Simulation summary

Crystal & Symmetry & Method & Computed band gap E_g [eV] \\
\hline
ordered Sn0.2Ge0.4Si0.4 & #8 & GLLB-SC & 0.55 \\